{"compound": "tetragonal AlMn3", "space_group": "#139", "system": "double counting: fixed, kelvin: 600", "method": "PBEsol+DMFT at 600 K with a fixed double counting", "spectral weight on magnetic ions normalised to the total at the poorer edge of the DMFT energy gap, assigned 0 if there is no gap or a broad band sets it [%]": 0.0}
{"compound": "calcite-type manganese carbonate", "system": "double counting: following, kelvin: 600", "method": "PBEsol+DMFT at 600 K", "spectral weight on magnetic ions normalised to the total at the poorer edge of the DMFT energy gap, assigned 0 if there is no gap or a broad band sets it [%]": 3, "DMFT lasting moment m averaged over the Mn sites [μB]": 4.9}